Computed values

According to DFT-r2SCAN, Al6TeO12 (No. 148) has a volume of 8.9 Å³/atom.
According to Boltzmann transport at a constant relaxation time (r²SCAN's bands fitted to HSE06's, with spin-orbit coupling), Cu2CdSiS4 (No. 7) has a ratio of the best axis's peak power factor with electrons at 600 K to the worst axis's at that doping of 1.2, a ratio of the best axis's peak power factor with holes at 600 K to the worst axis's at that doping of 2.1 and a complexity factor with 10²¹ holes per cm³ at 600 K of 1.4.
According to r²SCAN+rVV10, the (001) surface of SbSiSe3 (No. 14) has an ionization potential of 5.61 eV.
According to r²SCANh, Ti4Ta2O13 (No. 15) has a static dielectric constant of 51.0.
According to DFT-r2SCAN, L10 CoNi (P4/mmm) has a density of 9.19 g/cm³, an energy above competing phases of 12 meV/atom, a cohesive energy of 4.70 eV/atom and a states at Fermi level of 0.62 per eV per atom.
At the AMSET without the carriers' screening of phonons (r²SCAN's bands fitted to HSE06's, with spin-orbit coupling) level, As2Se3 (C2/m) shows a share of polar phonons in the pure crystal's scattering of holes at 300 K of 88 %, a ratio of the best axis's peak power factor with holes at 300 K by AMSET to the worst axis's at that doping of 4.2, a peak power factor with holes at 300 K by AMSET along the best axis of 29.1 μW/(cm K²), a conductivity with 10¹⁹ holes per cm³ at 300 K by AMSET of 42 S/cm and a mobility with 10¹⁹ holes per cm³ at 300 K by AMSET of 26 cm²/(V s).
According to DFT-HSE06, CaMgSn2S4 (R-3m) has a theoretical band gap of 1.50 eV.
At the DFT-r2SCAN level, the (311) surface of TiPdPb (F-43m) (remark: may be polar) shows a surface energy of 1.36 J/m2.
At the DFT-r2SCAN level, MgHfN2 (No. 166) shows a magnetic moment of 0.00 μB/atom.
At the r²SCAN+U level, Mg3V2O7(OH)2 (No. 164) shows a density of 2.46 g/cm³.
At the DFT-r2SCAN level, Nb2Ge (Pnma) shows an energy above competing phases of -16 meV/atom and a states at Fermi level of 0.37 per eV per atom.
According to DFT-r2SCAN, YScTe2Se2 (P21/c) has a bulk modulus of 43 GPa.